Task: estimate the ωB97M(2)//PBE0-D3(BJ) result for the gas-phase reaction Li(NEt2) → LiH + EtN=CHMe (remark: not checked against measurements).
Answer: ΔrH(298 K) 137.2 kJ mol⁻¹

Task: estimate the ωB97M-V//PBE0-D3(BJ) result for the gas-phase reaction Al(CH3CH(CH3)O)I2 → Al(CH3CH(CH3)O)I + I (remark: not checked against measurements).
Answer: heat of reaction, ΔH, at 298 K 330.1 kJ mol⁻¹

Task: estimate the PBE0-D3(BJ) result for the gas-phase reaction Al(acac)3 + H2O → Al(OH)(acac)2 + Hacac (acac: acetylacetonato) (remark: not checked against measurements).
Answer: ΔrH(298 K) 75.7 kJ mol⁻¹ and entropy change of the reaction at 298 K and 1 bar 70 J/(mol K)

Q: What does optB88-vdW//PBE0-D3(BJ) give for the gas-phase reaction CF3CHO → CF3 + HCO (remark: not checked against measurements)?
A: The heat of reaction, ΔH, at 298 K is 322.0 kJ mol⁻¹.

Task: estimate the ωB97M-V//ωB97X-D3(BJ) result for the gas-phase protolysis Ru(C2H5)Cp(CO)2 + HCOOH → Ru(C2H5)(HCOO)(CO)2 + CpH (remark: this method missed its lab check on transition metals' reaction enthalpies).
Answer: reaction enthalpy ΔH<sub>r</sub> (298 K) 93.8 kJ mol⁻¹, Gibbs free energy of reaction at 100 °C and 1 bar 91.9 kJ mol⁻¹, Gibbs free energy of reaction at 200 °C and 1 bar 91.2 kJ mol⁻¹, Gibbs free energy of reaction at 300 °C and 1 bar 90.5 kJ mol⁻¹ and Gibbs free energy of reaction at 400 °C and 1 bar 89.8 kJ mol⁻¹

Task: estimate the optB88-vdW//PBE0-D3(BJ) result for the gas-phase reaction RuOF2 → RuF2 + O (remark: not checked against measurements; a ground state's spin is unsure; spin-orbit coupling is treated only roughly).
Answer: heat of reaction, ΔH, at 298 K 520.3 kJ mol⁻¹

Task: estimate the ωB97M(2)//PBE0-D3(BJ) result for the gas-phase reaction La(NEt2)3 + NH3 → La(NH2)(NEt2)2 + HNEt2 (remark: not checked against measurements).
Answer: ΔrH(298 K) 6.0 kJ mol⁻¹

Q: What does CCSD(T)//ωB97X-D3(BJ) give for the gas-phase oxidative addition Co(CO)3 + H2O → CoH(OH)(CO)3 (remark: the same calculation in ωB97M-V missed its lab check on transition metals' reaction enthalpies; a large T1 diagnostic)?
A: The reaction enthalpy ΔH<sub>r</sub> (298 K) is 7.2 kJ mol⁻¹.

Task: estimate the ωB97M(2)//PBE0-D3(BJ) result for the gas-phase reaction Hf(OMe)4 + H2O → Hf(OH)(OMe)3 + MeOH (remark: not checked against measurements).
Answer: ΔrH(298 K) 10.0 kJ mol⁻¹

Task: estimate the rev-vdW-DF2//PBE0-D3(BJ) result for the gas-phase reaction H2 → 2 H (remark: not checked against measurements).
Answer: heat of reaction, ΔH, at 298 K 446.3 kJ mol⁻¹

Task: estimate the CCSD(T)//ωB97X-D3(BJ) result for the homogeneous gas reaction SiH<sub>3</sub>N(CH<sub>3</sub>)<sub>2</sub> + SiH<sub>2</sub> → CH<sub>3</sub>N(CH<sub>3</sub>)SiH<sub>2</sub>SiH<sub>3</sub> (bond insertion).
Answer: reaction enthalpy ΔH<sub>r</sub> (298 K) -219.7 kJ mol⁻¹

Q: What does CCSD(T)//PBE0-D3(BJ) give for the gas-phase reaction SbI3 + H2O → SbI2(OH) + HI (remark: not checked against measurements)?
A: The ΔrH(298 K) is 67.4 kJ mol⁻¹.

Task: estimate the PBE0-D3(BJ)//ωB97X-D3(BJ) result for the gas-phase reaction Si(CH3)2(N(CH3)2)2 + Si(O)(OSiH3)3 → Si(CH3)2(N(CH3)2)(N(CH2)(CH3)) + Si(OH)(OSiH3)3 (second reactant: a molecular model of a non-bridging oxygen, which is an Si-O radical; surface modeled: silica) (remark: not checked against measurements).
Answer: reaction enthalpy ΔH<sub>r</sub> (298 K) -128.3 kJ mol⁻¹

Task: estimate the PBE0-D3(BJ) result for the gas-phase reaction GaMe2(nBu) → GaHMe2 + C4H8 (C4H8: 1-butene) (remark: not checked against measurements).
Answer: ΔrH(298 K) 115.2 kJ mol⁻¹ and entropy change of the reaction at 298 K and 1 bar 168 J/(mol K)

Task: estimate the ωB97M(2)//PBE0-D3(BJ) result for the gas-phase reaction Nb(NMe2)5 + H2O → Nb(NMe2)4(OH) + HNMe2 (remark: not checked against measurements).
Answer: ΔrH(298 K) -42.4 kJ mol⁻¹

Task: estimate the r2SCAN-D4//ωB97X-D3(BJ) result for the gas-phase reaction Si(CH3)2(N(CH3)2)2 + cyclo[NHSiH2NHSiH2] → Si(CH3)2(N(CH3)2)(NHSiH2NHSiH2N(CH3)2) (second reactant: a molecular model of a silazane ring of two Si; surface modeled: silicon nitride) (remark: not checked against measurements; a structure keeps a stray imaginary mode).
Answer: reaction enthalpy ΔH<sub>r</sub> (298 K) -115.3 kJ mol⁻¹

Q: What does PBE0-D3(BJ) give for the gas-phase reaction GeH3Et → GeH2 + C2H6 (remark: not checked against measurements)?
A: The ΔrH(298 K) is 139.0 kJ mol⁻¹ and the entropy change of the reaction at 298 K and 1 bar is 137 J/(mol K).

Q: What does RPBE//PBE0-D3(BJ) give for the gas-phase reaction Ti(CH3)2Cp2 → Ti(CH3)2Cp + Cp (remark: not checked against measurements)?
A: The heat of reaction, ΔH, at 298 K is 247.4 kJ mol⁻¹.

Q: What does rev-vdW-DF2//PBE0-D3(BJ) give for the gas-phase reaction cyclo[CH(CH2CH3)CH2CH2CH2CH2CH2] → cyclo[CH2CH2CH2CH2CH2CH] + C2H5?
A: The heat of reaction, ΔH, at 298 K is 348.8 kJ mol⁻¹.

Task: estimate the CCSD(T)//PBE0-D3(BJ) result for the gas-phase reaction SiH3N(CH3)2 → SiH3NCH3 + CH3 (remark: not checked against measurements).
Answer: heat of reaction, ΔH, at 298 K 354.9 kJ mol⁻¹

Q: What does PBE0-D3(BJ)//ωB97X-D3(BJ) give for the gas-phase reaction MoOF4 + C6H5OH → Mo(OC6H5)(OH)F4 (second reactant: a molecular model of a phenolic hydroxyl; surface modeled: an oxidised carbon mask, or a resist) (remark: not checked against measurements)?
A: The reaction enthalpy ΔH<sub>r</sub> (298 K) is 7.5 kJ mol⁻¹.

Task: estimate the PBE0-D3(BJ)//ωB97X-D3(BJ) result for the gas-phase protolysis Ru(C2H5)Cp(CO)2 + CH3OH → Ru(C2H5)(CH3O)(CO)2 + CpH (remark: the same calculation in ωB97M-V missed its lab check on transition metals' reaction enthalpies).
Answer: reaction enthalpy ΔH<sub>r</sub> (298 K) 161.0 kJ mol⁻¹

Q: What does PBE0-D3(BJ)//ωB97X-D3(BJ) give for the gas-phase reaction Hf(N(CH3)2)3Cp + cyclo[OSiH2OSiH2] → Hf(OSiH2OSiH2N(CH3)2)(N(CH3)2)2Cp (second reactant: a molecular model of a siloxane ring of two Si; surface modeled: silica) (remark: not checked against measurements)?
A: The reaction enthalpy ΔH<sub>r</sub> (298 K) is -198.0 kJ mol⁻¹.

Task: estimate the PBE0-D3(BJ) result for the gas-phase reaction Si(CH3)3(N(C(CH3)(NCH(CH3)2))(CH(CH3)2)) → Si(CH3)3(N(C(CH3)(NH))(CH(CH3)2)) + CH3CHCH2 (remark: not checked against measurements; a species has a lower, rearranged form).
Answer: heat of reaction, ΔH, at 298 K 84.5 kJ mol⁻¹ and Δ<sub>r</sub>S(298 K, 1 bar) 186 J/(mol K)